Computed values

[rMGGAC] AlVO4 in Pnc2, neutral Al-on-V antisite, 24-atom cell: net spin magnetization integrated over the cell = 2 Bohr magnetons, highest spin magnetic moment among all atomic sites = 0.568 Bohr magnetons
[DFT (LDA)] intermetallic LaCo2Ga5 in Immm, no. 71, (1 0 0) facet, d_slab = 6.0 Å (remark: doubtful: it includes the strain energy of another functional's geometry): γ_surf = 1.51 J/m^2
[HSE06+D3(BJ)] HfTiSnS6 in Cm (remark: doubtful: it includes the strain energy of another functional's geometry): mixing energy relative to HfSn2S6 and HfTi2S6 in the C2/m structure = 20.46 meV atom⁻¹
[DFT (r2SCAN)] Rh5Ge3 (rhodium germanide) in Pbam, no. 55: E_f = -0.47 eV atom⁻¹
[rev-vdW-DF2] HfSnS4 (hafnium tin sulfide) in P2_1/m, no. 11: calculated minimum direct band gap = 1.260 eV
[DFT-PBEsol] Ba4SnP (barium tin phosphide) in P4/mmm, no. 123, (1 0 1) facet, d_slab = 9.1 Å: calculated energy gap = 0.00 eV
[r2SCAN+SOC] Hf2ZnIn in P4/mmm, (110) surface, 10.7 Å film: density of states within about 0.2 eV of the Fermi energy = 0.945 states/eV per atom
[DFT (LDA)] TiPo in P6_3/mmc, no. 194, (11-20) facet, d_slab = 7.4 Å: calculated energy gap = 0.00 eV
[DFT (r2SCAN)] CaNiAgGe in P4/nmm, (101) surface, 11.0 Å film: mean nearest-neighbour distance = 2.576 Å, film thickness measured between the outermost atomic centers = 9.803 Å, shortest nearest-neighbor distance = 2.267 Å
[DFT-PBEsol] SrPd4Si in Pmma, neutral Sr vacancy, 24-atom cell, from the pure elements: formation energy E_f = 3.91 eV
[mBEEF] L12 Fe3Pt in Pm-3m, no. 221, Hf_Fe center, 1 in every 24 substituted (remark: doubtful: the cells may differ in a second way, such as a distortion that only some of them made, so their differences needn't come from the stated change): density of states within about 0.4 eV of the Fermi energy = 0.737 states/eV per atom, spin polarization near E_F = -69.46 %, net spin magnetization integrated over the cell = 69.89 Bohr magnetons, highest spin magnetic moment among all atomic sites = 3.238 Bohr magnetons
[hybrid DFT (HSE06)] intermetallic Fe5Pt2Pd2Ni in P4mm, no. 99, (1 1 0) facet, d_slab = 5.6 Å (remark: doubtful): spin polarization near E_F = -29.70 %
[DFT (r2SCAN)] Hf2AsP in R3m, no. 160, neutral C_i center, 52 atoms per supercell: greatest distance moved by any host atom = 0.219 Å
[OFR2] Mg3Pd2Au4Zn3 in Imm2 (remark: doubtful: it includes the strain energy of another functional's geometry): E_f = -0.47 eV atom⁻¹
[DFT (LDA)] rutile tin dioxide: photon energy at which the absorption coefficient reaches 10 μm⁻¹ = 3.761 eV, optical reflectivity at a wavelength of 589 nm = 14.88 %, 589 nm refractive index = 2.255, absorption index k at 589 nm = 0.044, 193 nm refractive index = 2.416, absorption index k at 193 nm = 0.674 [measured: refractive index = 2 (mean index)]
[DFT (r2SCAN)] La2InGe (lanthanum indium germanide) in Amm2, no. 38, (0 1 0) facet, d_slab = 9.2 Å: γ_surf = 1.08 J/m^2
[PET-OMat-S (machine-learned potential)] intermetallic MnPdGa2 in P4/mmm, no. 123: E_f = -0.35 eV atom⁻¹
[DFT (r2SCAN)] Ag3Ga2Al6 in R-3m, Si substituting for Al (next to 9 Al and 3 Ga), 1 in 24: density of states within about 0.4 eV of the Fermi energy = 0.323 states/eV per atom
[DFT-PBEsol] intermetallic ScPdGa, (001)-oriented film, ~8 Å thick, outermost Ga replaced by Si: mean nearest-neighbour distance = 2.570 Å, thickness d from the bottommost to the topmost atom = 6.211 Å, nearest-neighbor distance between a substituted site and the rest of the film = 2.452 Å
[DFT (LDA)] Rb2ScAlF4Cl4 in I4/mmm, no. 139: V/N = 19.9 Å3/atom
[DFT (r2SCAN)] Cs2Sr4BiSbO10 in C2/m, no. 12: average electron effective mass = 0.65 m_0
[DFT (LDA)] MoSTe in P63mc, N substituting for S, 1 in 8 (remark: doubtful: the moment doesn't fit the electron count, so bands are partly filled on this k-mesh): net spin magnetization integrated over the cell = 0.556 Bohr magnetons, highest spin magnetic moment among all atomic sites = 0.058 Bohr magnetons
[HSE06+D3] Li2SeI6 in R-3, no. 148, 2D sheet, 2-layer-thick film: cleavage energy E_cl = 0.15 J/m^2
[DFT (r2SCAN)] BaAgI3 (barium silver iodide) in C2/m, no. 12, (0 0 1) facet, d_slab = 15.2 Å: VBM depth below vacuum = 5.52 eV
[mBEEF] CsNa2H3 in Immm: harmonic average of the effective mass of holes over crystal directions = 1.215 m_0
[TPSS] TiTa2NbC3 (titanium tantalum niobium carbide) in R3m, no. 160: density of states within about 0.4 eV of the Fermi energy = 0.477 states/eV per atom
[DFT (r2SCAN)] Cs4KCuO2Se in P4/mmm, neutral Cs-on-K antisite, 36-atom cell: average nearest-neighbor outward relaxation at the defect site = 0.160 Å, greatest distance moved by any host atom = 0.160 Å
[MACE-MPA-0 (machine-learned potential)] Zr2Ni4GaSb in P-3m1, (10-10) surface, 10.7 Å film: γ_surf = 1.94 J/m^2
[MACE-MPA-0 (machine-learned potential)] Ti5Pt3Ni2Ge5 in C2, In substituting for Ge (site 1 of 3), 1 in 10: substitutional energy = 0.98 eV
[HSE12s] Mn5Si3-type pentatitanium trisilicide, Ni_Ti center (15-fold site), 1 in every 20 substituted: density of states within about 0.4 eV of the Fermi energy = 0.484 states/eV per atom
[PET-OMat-S (machine-learned potential)] RbMnVBr6 in P312, (11-20) surface, 10.0 Å film: γ_surf = 0.09 J/m^2
[DFT (r2SCAN)] intermetallic YHfIr2 in P4/mmm, no. 123, (1 1 0) facet, d_slab = 4.5 Å: γ_surf = 1.57 J/m^2